DFT results

Task: estimate the r2SCAN+rVV10 result for tetragonal YGaTe (space group P4/nmm, #129).
Answer: largest site-resolved magnetic moment 0.17 μ_B, magnetization 0.00 T, abs((N_↑ − N_↓)/(N_↑ + N_↓)) at E_F 0.00 % and energy of the lowest non-ferromagnetic order relative to the ferromagnetic state -27 meV per magnetic atom

Q: What does r2SCAN+U+rVV10 give for Fe9Si12B3O40NH8 (space group P1) (remark: the magnetic order is undecided)?
A: The largest site-resolved magnetic moment is 3.46 μ_B, the magnetization is 0.41 T and the energy of the lowest non-ferromagnetic order relative to the ferromagnetic state is 0.0 meV per magnetic atom.